Computed values

SrNbAsO$_{6}$ in P312, trigonal by DFT-PBE -> elastic constant C33 107.0 GPa, elastic constant C44 35.94 GPa, Poisson's ratio (Hill average) 0.308, longitudinal speed of sound in a polycrystal 5.781 km/s, transverse speed of sound in a polycrystal 3.046 km/s, elastic Debye temperature 421.0 K
KLaHf2O6 in I-42m, +1.5% uniaxial strain along [001] by vdW-DF -> volume 14.4 Å³ per atom